DFT results

At the WC level, Mg₂SnSiAs₄ (space group I4̄) shows a lowest photon energy hν with α ≥ 10 μm⁻¹ of 1.807 eV, a spectral reflectance at 589 nm of 43.29 %, a refractive index at 589 nm of 4.330, an extinction coefficient k at 589 nm of 1.460, a refractive index at 193 nm of 1.218 and an extinction coefficient k at 193 nm of 2.433.
According to r²SCAN, Sc₄P₂SbAsO₁₆ (space group Immm) (+2.4% [010] uniaxial strain) has a lowest photon energy hν with α ≥ 10 μm⁻¹ of 5.017 eV, a spectral reflectance at 589 nm of 12.59 %, a refractive index at 589 nm of 2.100, an extinction coefficient k at 589 nm of 0.003, a refractive index at 193 nm of 2.174 and an extinction coefficient k at 193 nm of 0.904.
At the BEEF-vdW level, BaNiCl₆ (space group R3̄m) (at a pressure of 2 GPa) shows a lowest photon energy hν with α ≥ 10 μm⁻¹ of 0.774 eV, a spectral reflectance at 589 nm of 21.85 %, a refractive index at 589 nm of 1.308, an extinction coefficient k at 589 nm of 1.170, a refractive index at 193 nm of 2.127 and an extinction coefficient k at 193 nm of 0.243.
At the r²SCAN level, AgYS₂ (space group R3m) shows a lowest photon energy hν with α ≥ 10 μm⁻¹ of 2.913 eV, a spectral reflectance at 589 nm of 22.61 %, a refractive index at 589 nm of 2.813, an extinction coefficient k at 589 nm of 0.000, a refractive index at 193 nm of 2.451 and an extinction coefficient k at 193 nm of 1.895.